DFT results

1. MoOCl<sub>4</sub>* + Al* -> MoOCl<sub>3</sub>* + AlCl* on Mo (110): r²SCAN+rVV10//rev-vdW-DF2 (remark: the same calculation in rev-vdW-DF2 missed its lab check; the barrier may be too low, as DFT didn't follow the whole path; no saddle was found on the path) barrier along the proposed path, relative to the separately adsorbed reactants 0.19 eV
2. surface step AlI* + H* → Al* + HI* on the Al/Co-terminated CoAl(110) surface: RPBE//rev-vdW-DF2 (remark: no saddle, and the path may rise further; the top lies below the separated reactants or products) barrier along the proposed path, relative to the separately adsorbed reactants 2.20 eV
3. surface reaction hfac(ads) + CH<sub>3</sub>CH<sub>2</sub>OH(ads) → Hhfac(ads) + CH<sub>3</sub>CH<sub>2</sub>O(ads) on Ru(0001), Hhfac: hexafluoroacetylacetone (enol), hfac: hexafluoroacetylacetonate: optB88-vdW//rev-vdW-DF2 (remark: the same calculation in rev-vdW-DF2 missed its lab check; a lower minimum lies just before the saddle; no saddle was found on the path) barrier along the proposed path, relative to the separately adsorbed reactants 0.08 eV
4. the reaction Al(CH3CH(CH2)CH3)3* + ScBr3* → Al(CH3CH(CH2)CH3)3Br* + ScBr2* on Al/Sc-terminated Al3Sc(111): rev-vdW-DF2 (remark: this method missed its lab check; no saddle was found on the path) barrier along the proposed path, relative to the separately adsorbed reactants 1.24 eV
5. AlI* + H* → Al* + HI* on the Cu(111) surface: r²SCAN+rVV10//rev-vdW-DF2 (remark: the same calculation in rev-vdW-DF2 missed its lab check; no saddle, and the path may rise further; the top lies below the separated reactants or products) barrier along the proposed path, relative to the separately adsorbed reactants 2.00 eV